Calculated properties

Task: estimate the DFT (r2SCAN) result for the fcc Rh(111) / 7.1 Si atoms per nm² / fcc Rh(111) junction (listed from the bottom up, close-packed rows parallel, the two leads aligned) (remark: an idealized interface).
Answer: mean Bader charge of the interlayer's Si atoms 0.85 e and shortest Si-Rh distance 2.44 Å